Co-Be compound CoBe₃ [I4/mmm] by DFT-r2SCAN → G 108.2 GPa, tensile modulus 266 GPa
copper niobium oxide (CuNb₂O₆) [P2₁/c] by DFT-r2SCAN (remark: the magnetic order is undecided) → maximum atomic magnetic moment μ_max 0.69 μB, saturation magnetization 0.00 T, min(E_non-FM) − E_FM -1 meV per magnetic atom